Computed values

[r2SCAN+rVV10] monoclinic GePdS2Se [#12], (20-1) surface, Se termination above Pd: computed surface bandgap E_g = 1.24 eV
[r²SCAN] rhombohedral CrK3MnO8 [#160], (11-20) surface, 2 O termination above K3MnCrO4: computed surface bandgap E_g = 0.70 eV
[r²SCAN] triclinic Ba3O11Te4 [#2], (001) surface, Te termination above BaO3: computed surface bandgap E_g = 3.68 eV
[r²SCAN] mitscherlichite (K2CuCl4·2H2O), (100) surface, 2 Cl termination above 2 H: computed surface bandgap E_g = 1.24 eV